DFT results

## Ga2BiOF7 in Imm2, No. 44, (110) surface plane
DFT (r2SCAN) results
surface energy: 0.4 J/m2

## FeZn3O4 in Cmcm, No. 63
r²SCAN+U results
magnetic moment: 0.0 μB/atom

## PtRh2Zr in P4/mmm, No. 123, (110) surface plane
DFT (r2SCAN) results
work function: 4.3 eV

## Cr4KO8 in I4/m, No. 87
DFT (r2SCAN) results
density: 4.47 g/cm³
energy above competing phases: -2 meV/atom
cohesive energy: 5.16 eV/atom
states at Fermi level: 0.24 per eV per atom

## NiTe2 (nickel ditelluride) in R-3m, No. 166
r²SCAN+rVV10 results
formation energy: -0.2 eV/atom
measured: NiTe2 (P-3m1): formation enthalpy -21 kcal/mol (298 K)

## SnSiSe3 in P21/m, No. 11
rev-vdW-DF2 results
calculated least direct gap: 0.81 eV

## V2WO7 in P21
r²SCAN+U+rVV10 results
formation energy: -2.3 eV/atom

## YbSiBr6 in P-3, No. 147
r²SCAN+rVV10 results
formation energy: -1.4 eV/atom